Simulation summary

According to HSE06 on r2SCAN geometries, an O atom (bonded to 1 In, 1 Ga and 2 Zn; 3.44 Å from the defect) at an O vacancy (charge +2; the missing O was bonded to 2 Ga and 1 Zn; nearest metals Ga at 1.9 Å, Zn at 1.9 Å, Ga at 2.0 Å, Zn at 3.2 Å and Zn at 3.3 Å) in a-InGaZnO$_4$ cooled at a rate of 3 × 10¹² K/s (remark: such values missed their lab check; a learned potential made the glass) has a ¹⁷O quadrupole coupling C_Q (eQV_zz/h) of 2.86 MHz.